Crystal	Space group	System	Theory	Remark	Result
hydroxylated monoclinic HfO2(-111), with 2.3 terminal OH and 2.3 bridging OH per nm²	-	reaction O-H* + MoO2Cl2 → O-MoO2Cl* + HCl, 1.31 nm² cell, gas at 10 Pa	transition-state theory on r2SCAN+rVV10	this method missed its lab check on sticking probabilities; a lower path may exist; with estimated vibrations	k$_B$ T² d ln k/dT for the reaction from the adsorbed state at 250 °C 0.47 eV; log10 of the prefactor of the reaction from the adsorbed state in s⁻¹ at 250 °C 14.2; lg(k/s⁻¹) for the reaction starting from the adsorbed state, 250 °C 9.6; log10 of the backward rate constant (s⁻¹) at 250 °C 9.1; log10 of the reaction probability at 250 °C 0.0
body-centered cubic molybdenum	-	aluminum–vacancy pair ($\mathrm{Al_{Mo}}$–$\mathrm{V_{Mo}}$), ground-state configuration along the migration path	RPBE	a rival form or path lies close; the same calculation in PBEsol missed its lab check	lowest eigenvalue of the elastic dipole tensor (positive for lattice expansion) -11.2 eV; intermediate principal elastic dipole component (sign convention: positive = expansive) -9.7 eV; largest eigenvalue of the defect force-dipole tensor (positive when the defect expands the lattice) -9.7 eV
4-layer stack of BN in Ab Ca Bc Cb stacking	-	stacking written from the bottom layer up, anion sites capitalized	LDA	not checked against measurements; the LDA lacks long-range dispersion	layer-layer binding energy per vdW interface 10.21 meV/Å^2
Ir on Ru's site in amorphous Ru72B28	-	mean over sites	r²SCAN	this method missed its lab check; a learned potential made the glass; sites were chosen for an easy hop of the host's atom	activation energy of the vacancy hop relative to that of Ru itself (difference in barriers minus vacancy binding) -0.09 eV
reaction H$_2$O + SiH$_2$(OH)(SiH$_3$) → SiH$_2$(OH)$_2$ + SiH$_4$ in aqueous solution	-	1 molar in pure water, molecules treated as undissociated, explicit solvent omitted	DLPNO-CCSD(T)/CBS//B3LYP-D4 plus ωB97M-V/SMD solvation	checked against only a few measurements	free-energy change ΔG from reactants to products at 25 °C -114.3 kJ/mol
reaction Ge(SiCl$_3$)Cl$_3$(g) → GeCl$_3$(g) + SiCl$_3$(g)	-	-	B2GP-PLYP-D3(BJ)//ωB97X-D3(BJ)	not checked against measurements	bond dissociation energy at 0 K 2.99 eV
RhAl	Pm-3m	cleavage on the (111) plane, cut between atomic planes 0.86 Å apart, with Al outermost on one side and Rh on the other	r²SCAN	-	traction at a rigid opening displacement of 0.15 Å 16.6 GPa; traction at a rigid opening displacement of 0.3 Å 25.5 GPa; traction at a rigid opening displacement of 0.45 Å 29.5 GPa; traction at a rigid opening displacement of 0.6 Å 30.7 GPa; traction at a rigid opening displacement of 0.8 Å 29.7 GPa; traction at a rigid opening displacement of 1.05 Å 26.3 GPa
Zr$_3$Al$_2$	P4$_2$/mnm	r²SCAN geometry	LAK	-	ballistic conductance per unit area across the (001) plane 0.560 ×10¹⁵ S/m²; ballistic conductance per unit area across the (100) plane 0.360 ×10¹⁵ S/m²; ballistic conductance per unit area across the (110) plane 0.344 ×10¹⁵ S/m²; ballistic conductance per unit area across the (101) plane 0.502 ×10¹⁵ S/m²; ballistic conductance per unit area across the (111) plane 0.463 ×10¹⁵ S/m²
amorphous Al2O3 with 7.2 OH per nm²	-	Si atom (bonded to 4 F, and to O of the surface) of intact adsorbed SiF4, coverage 0.90 per nm²	r2SCAN+rVV10	one small patch, and a learned potential made the glass; the surface is metastable, as it has a lower form; a bond of the surface opens	smallest bonded Si–F distance 1.60 Å; d$_{max}$(Si–F) 1.69 Å; Si–O bond length to the surface 1.75 Å; perpendicular height above the outermost heavy atom of the adsorbate-free substrate 0.1 Å
an isolated pair of neutral K and Os atoms	-	lowest electronic state found, head-on collision, by centre-of-mass energy	scalar-relativistic MP2	not checked against measurements; lacks spin-orbit coupling, which matters here	apsis of the collision at 1 eV 2.063 Å; apsis of the collision at 3 eV 1.832 Å; apsis of the collision at 10 eV 1.571 Å; apsis of the collision at 30 eV 1.340 Å; apsis of the collision at 100 eV 1.070 Å
the gas-phase ligand exchange RuF5 + SiH2Cl2 → RuHF4 + SiHCl2F	-	-	transition-state theory with Eckart tunneling on PW6B95-D3(BJ)//ωB97X-D3(BJ)	not checked against measurements; overstated, as the saddle lies below the reactants	common logarithm of the high-pressure limiting rate coefficient in cm³ molecule⁻¹ s⁻¹ at 100 °C -9.6; common logarithm of the high-pressure limiting rate coefficient in cm³ molecule⁻¹ s⁻¹ at 200 °C -9.9; common logarithm of the high-pressure limiting rate coefficient in cm³ molecule⁻¹ s⁻¹ at 300 °C -10.6; common logarithm of the high-pressure limiting rate coefficient in cm³ molecule⁻¹ s⁻¹ at 400 °C -11.2
amorphous InGaZnO$_4$ quenched at 3 K/ps	-	O atom (bonded to 1 In, 1 Ga and 1 Zn; 3.80 Å from the defect) at interstitial H (charge -1; as a hydroxyl; nearest metals Zn at 2.5 Å, Zn at 2.6 Å, Ga at 2.7 Å, Zn at 2.8 Å and Ga at 3.2 Å)	r²SCAN	such values missed their lab check; a learned potential made the glass; metals trap two of the electrons, and in HSE06 such forms are almost never as stable as charge +1; includes a lasting rearrangement of the glass	¹⁷O quadrupole coupling C_Q (eQV_zz/h) 4.47 MHz; asymmetry parameter η of the electric field gradient tensor 0.25
H$_2$O$_2$ oxidation of the Ge–Ge linkage of GeH(GeH$_3$)$_2$-GeH$_3$ (a molecular model of germanium) in water	-	3 extra explicit waters, c(etchant) = 1 mol/L, oxidation in one step	ωB97M-V/C-PCM//B3LYP-D4	this method missed its lab check; the change with temperature is unreliable; B3LYP-D4 and ωB97M-V disagree, so the saddle may be misplaced; probably too high, as this functional overestimates saddles with a long O-O bond; ωB97M-V's barriers for Ge and SiGe are far above those from measured etch rates	log10 of the reaction rate per bond in 1/s from the Eyring equation at 80 °C with 1 M etchant -15.2
amorphous In-Ga-Zn oxide (In:Ga:Zn = 1:3:2)	-	24 Zn atoms, defect-free, quenched sample 7	r²SCAN	not checked against measurements; a learned potential made the glass	average initial-state chemical shift in Zn 1s binding energy for the 21 sites that are 4-fold coordinated by oxygen, referenced to the mean over all zinc sites 0.01 eV; average initial-state chemical shift in Zn 1s binding energy for the 3 sites that are 5-fold coordinated by oxygen, referenced to the mean over all zinc sites -0.09 eV
MoCl$_4$ + H$_2$O → MoH(OH)Cl$_4$ (gas phase, oxidative addition)	-	-	ωB97M-V//ωB97X-D3(BJ)	-	κ$_{Eck}$ at 100 °C for the highest TS along the path on the singlet PES 2.6; κ$_{Eck}$ at 200 °C for the highest TS along the path on the singlet PES 1.8; κ$_{Eck}$ at 300 °C for the highest TS along the path on the singlet PES 1.5; κ$_{Eck}$ at 400 °C for the highest TS along the path on the singlet PES 1.3
silicon (100)-(2×1) with a single fluorine on each dimer atom	-	etch step F(g) → F (on its neighbour Si), with the surface's Si-Si parted (the first reaction of F• near the Ge-Si back bond of (*Si)2GeF2; once the site has reacted with 1 F2; Ge in place of the reacting Si atom), A = 1.18 nm² per surface cell	HSE06-D3(BJ)//r2SCAN+rVV10 with a CCSD(T) cluster correction	not checked against measurements	energy change from the separated reactants to the product -2.94 eV
bilayer of WSSe (Se-W-S from the bottom) on WSSe (S-W-Se from the bottom) with its upper layer shifted 7/12 of the cell's long diagonal from AbA AcA stacking	-	sites lettered from the bottom, anions in capitals, AbA BaB is at 1/3	r2SCAN+rVV10	not checked against measurements	total energy relative to the AbA BaB configuration 27.63 meV per unit cell; distance from the top atomic plane of the lower layer to the bottom atomic plane of the upper layer 3.463 Å
YZnGa	P6$_3$/mmc	r²SCAN geometry	HSE06	-	(ρ₀λ)_a, constant mean free path 18.7 ×10⁻¹⁶ Ω m²; ρ₀λ product along c (constant mean free path approximation) 29.6 ×10⁻¹⁶ Ω m²; ρλ (constant λ, from direction-averaged σ) 21.3 ×10⁻¹⁶ Ω m²
aqueous-phase hydrolysis of the Si-O linkage by H$_3$O⁺ in the SiF$_3$-OSi(OH)$_2$F cluster representing SiO$_2$	-	associative pathway, 3 additional explicit waters, etchant concentration 1 mol/L	LC-ωPBE-D3(BJ)/SMD//B3LYP-D4	this method missed its lab check; probably too high, as the hydronium must stay beside the bond	Gibbs free energy of the reactant complex relative to the separated reactants at 25 °C 34.5 kJ/mol; Gibbs energy of activation for TS1 measured from the separated reactants (Si-O formation and H transfer, 25 °C) 57.3 kJ/mol; ΔG(INT1, adduct) at 25 °C relative to separated reactants 40.3 kJ/mol; G(TS2, 2 H transfers) − G(separated reactants) at 25 °C 55.1 kJ/mol; Gibbs free energy of the second intermediate (adduct) relative to the separated reactants at 25 °C 54.8 kJ/mol; Int3 adduct free energy vs. free reactants (25 °C) 66.4 kJ/mol
Ba-Mo co-doped m-ZrO$_2$ (P21/c), 6.25 cat% Ba and 6.25 cat% Mo	-	0 GPa, Zr$_{28}$Ba$_2$Mo$_2$O$_{64}$ quasirandom supercell, single configuration	r2SCAN+rVV10	the monoclinic phase is strongly distorted	mean net Bader charge of Ba 1.55 e; mean net Bader charge of Zr 2.68 e; mean net Bader charge of Mo 2.87 e; mean net Bader charge of O -1.31 e
a free-standing (101) film of 8 cation layers cut from polar orthorhombic (Pca21) Hf0.5Zr0.5O2	-	polar axis c, Hf and Zr in alternate planes, at +3% biaxial strain, bare	r2SCAN+rVV10	not checked against measurements; includes the effect of the field from its faces' net charge; it may have no barrier to the lower form; only metastable	(E$_{slab}$ − N·E$_{bulk}$)/(2A), with E$_{bulk}$ at the same strain as the slab 1.986 J/m^2; energy with respect to strain-free monoclinic bulk (P21/c) 707.7 meV per cation; ΔE above the lowest-energy configuration found for the same film 15 meV per cation
Si0.5Ge0.5(100)-(2×1), with one H on each dimer atom, after replacing 1.6 H per nm² by Br	-	1.23 nm² cell	RPBE//r2SCAN+rVV10	one random arrangement of the alloy; r2SCAN+rVV10 missed its lab check on level shifts	shift of the vacuum level from the unmodified surface, relative to the potential deep in the slab 0.33 eV
zinc-blende gallium(III) arsenide	F$\bar{4}$3m	zinc replacing gallium, charge state -1, free-carrier scattering neglected, defect concentration 1 × 10²⁰ cm⁻³, T = 300 K, RTA	HSE06 (partly with r2SCAN force constants) + T-matrix and Boltzmann transport	the same calculation in r2SCAN missed its lab check on dopants that give free carriers; the defect's scattering is probably a little low; the change in the bonds probably reaches beyond the atoms calculated	vibrational frequency below which modes carry 50% of the phonon heat flux 1.7 THz; MFP at the 50% point of the phonon thermal conductivity accumulation function 230 nm
Pca2₁ ZrO$_2$	-	biaxially strained (-2%) (011) film, monodomain state, direction 1 the long axis and direction 3 the polar axis, with P measured from fluorite	r2SCAN+rVV10	not checked against measurements	stiffness coefficient C11 435 GPa; stiffness coefficient C22 420 GPa; stiffness coefficient C33 385 GPa; stiffness coefficient C23 140 GPa; stiffness coefficient C13 136 GPa; stiffness coefficient C12 181 GPa
B4 zinc(II) oxide	-	antimony replacing zinc, charge state +1	r²SCAN	such values missed their lab check	ΔE$_B$(O 1s) w.r.t. perfect bulk (initial-state approx., 1 atom, 2.0 Å from defect center) 1.42 eV; initial-state O 1s core-level binding-energy shift relative to the perfect crystal, averaged over 3 atoms 2.1 Å from the defect center 0.81 eV; ΔE$_B$(O 1s) w.r.t. perfect bulk (initial-state approx., 1 atom, 3.3 Å from defect center) 0.50 eV
Gd,Ti-codoped polar orthorhombic (Pca2_1) HfO$_2$ with Gd on 12.5% and Ti on 6.25% of the cation sites and compensating vacancies on 3.12% of the O sites	-	fully relaxed, one Hf$_{26}$Gd$_4$Ti$_2$O$_{62}$ SQS, lowest unconstrained polarization switching pathway found for 32 f.u.	HSE06 on r2SCAN+rVV10 geometries	the polar phase is strongly distorted; 4f levels left out	calculated electronic band gap (at the transition state) 4.63 eV
gas-phase dissociative ionization e⁻ + InMe(acac) → In(acac)⁺ + CH3 + 2 e⁻	-	acac: acetylacetonato	PBE0-D3(BJ)//ωB97X-D3(BJ)	not checked against measurements	0 K thermochemical limit for the reaction 8.52 eV
gas-phase dissociative electron attachment e⁻ + GeCl2(NMe2)2 → GeCl2(NMe2) + NMe2⁻	-	-	B2GP-PLYP-D3(BJ)//ωB97X-D3(BJ)	not checked against measurements	0 K thermochemical limit for the reaction 2.60 eV
zinc orthostannate	P4$_1$22	potassium interstitial, dopant-favourable growth limit, μ_K − μ_K(elemental) = -1.5 eV	r2SCAN with HSE06 band edges	a lower state may be missing; not checked against measurements	formation energy at the VBM for charge state +1 0.80 eV; defect formation enthalpy with the Fermi energy at midgap 2.43 eV
amorphous SiO2 with one OH group to six Si (modelled as Si36O75H6)	-	reaction Si-O + H2 → Si-H + H-O of one molecule with one Si-O bond, at one 1.63 Å bond picked for a low product, with the attacked Si bonded to 4 O, and the leaving O to 2 Si at an angle of 125° to the bond	r2SCAN+rVV10	this method missed its lab check on reaction energies; the glass is a bond-switching model	ΔG$_r$ (T = 25 °C, p$_i$ = 1 bar for every gas) 1.12 eV; ΔG$_r$ (T = 400 °C, p$_i$ = 1 bar for every gas) 1.57 eV; ΔG$_r$ (T = 900 °C, p$_i$ = 1 bar for every gas) 2.17 eV
amorphous SiOCN with 11% H (modelled as Si40O40N18C10H14)	-	reaction Si-C + H2 → Si-H + H-C of one molecule with one Si-C bond, at one 1.93 Å bond picked as typical, with the attacked Si bonded to 1 O, 1 N and 2 C, and the leaving C to 4 Si at angles of 102°, 107° and 113° to the bond	PBE0-D3(BJ) on r2SCAN+rVV10 geometries	the same calculation in r2SCAN+rVV10 missed its lab check on reaction energies; the glass is a bond-switching model	E(product) − E(empty glass) − E(free molecule) 1.07 eV
non-crystalline In–Ga–Zn oxide with [In]:[Ga]:[Zn] = 1:1:4	-	O vacancy (charge +1; the missing O was bonded to 4 Zn; nearest metals Zn at 1.8 Å, Zn at 1.9 Å, Zn at 2.0 Å, Zn at 2.3 Å and Ga at 3.5 Å)	HSE06	not checked against measurements; a learned potential made the glass	relative energy E$_{rel}$ (zero at the mean of the two neighboring charge states, positive for a never-stable form) 0.53 eV